Calculated properties

## hexagonal SrWO4 [#180]
r²SCAN results
volume per atom: 20.4 Å^3/atom

## monoclinic Pd3Bi2S2 [#12]
r2SCAN+rVV10 results
density ρ: 9.14 g/cm^3
E_compound − E_competing phases: 13 meV per atom
crystal binding energy relative to isolated atoms: 3.90 eV/atom
DOS at E_F: 0.29 per eV per atom